r2SCAN+rVV10 run on Ti5MoCo4 (space group P4/mmm) finished: V/N = 13.3 Å3/atom